Calculated properties

Th2ReTe in P63/mmc
functional: PBE
total magnetic moment per atom: 0.00 μB per atom

calcium platinum boride Ca<sub>2</sub>Pt<sub>9</sub>B<sub>5</sub> in P-6m2
functional: r²SCAN
total magnetic moment per atom: 0.00 μB per atom